Simulation summary

Y2FeIn8 (space group P4/mmm); DFT (r2SCAN); electrons per atom (filled shells, Y 4d): 2.4; band centre from the Fermi level (filled shells, Y 4d): -2.32 eV; electrons per atom (filled shells, Fe 3d): 6.8; band centre from the Fermi level (filled shells, Fe 3d): -2.55 eV; electrons per atom (filled shells, In 5s): 1.1; band centre from the Fermi level (filled shells, In 5s): -5.73 eV